DFT results

formula	symmetry	system	theory	remark	result
hexagonal YMgIn	P-62m, hexagonal	indium interstitial migration, path: the easiest	r²SCAN on a learned potential's paths	-	migration energy barrier 0.65 eV
orthorhombic AgIn2SbTe2	Cmc21, orthorhombic	antisite silver on the indium sublattice, in the growth that favours it most	r²SCAN+rVV10 with HSE06 band edges	further charges may be stable	defect formation energy at mid-gap 0.68 eV